r²SCAN+rVV10 run on 2×2 Al-adatom reconstruction of clean AlN(0001), reaction NH3(g) → NH2* + H* (dissociative adsorption; NH2 goes to the Al rest atom and H to the Al adatom) at an adatom and the nearest rest atom (bare Al and bare Al), 1.00 nm² cell finished: saddle-point distance R(N···Al) of the bond formed in the reaction = 1.86 Å, saddle-point distance R(H···Al) of the bond formed in the reaction = 1.92 Å, saddle-point distance R(N···H) of the bond broken in the reaction = 1.57 Å, transition-state ν_imag (lower bound) = 1161 cm^-1